crystal; space group; case; method; remark; highest Γ-point phonon frequency [cm^-1]
Ba2LaAsO6; Fm-3m; -; PBEsol; without LO-TO splitting; 724
Ba3ZrSn2O9; P4/mmm; -; MACE-MPA-0 (machine-learned potential); without LO-TO splitting; 657
ordered Cd0.5Hg0.5Se; P3m1; under uniaxial strain of +1.2% in the [1-100] direction; optB88-vdW; without LO-TO splitting; 172
antifluorite Li2Se; -; -; PBE+D3; without LO-TO splitting; 362